HfO2(001) (monoclinic, clean surface), surface Hf atom (bonded to 6 O; 0.9 Å below the adsorbate-free surface's top heavy atom) beside intact adsorbed SiF4, at a coverage of 0.95/nm² by r2SCAN ΔSCF on r2SCAN+rVV10 geometries (remark: its lab check passed, but had no case like this; the surface is metastable, as it has a lower form; at best metastable, as a reacted form is lower; a bond of the surface opens; less sure for a transition metal in a compound) => XPS chemical shift of Hf 4f7/2 from the substrate component 0.12 eV, Hf 4f7/2 CLS in the initial-state approximation, relative to the substrate peak -0.06 eV, core-hole screening contribution to the Hf 4f7/2 BE shift relative to the substrate signal 0.18 eV